Calculated properties

monoclinic hafnium dioxide (P2_1/c, #14), Fe_Hf, total magnetization (μB): 4 for q = 0, 5 for q = -1; HISS (remark: the spin is unsure; such values missed their lab check); full width at half maximum of the emission band at 0 K for electron capture at charge 0: 0.62 eV